Formula & Space group & Method & d$_{min}$ (non-H atoms only) [Å] \\
\hline
SnGeSi & C2/m & DFT (PBEsol) & 2.350 \\
ordered Ge$_{0.25}$Si$_{0.75}$ & #10 & DFT (PBE) & 2.344 \\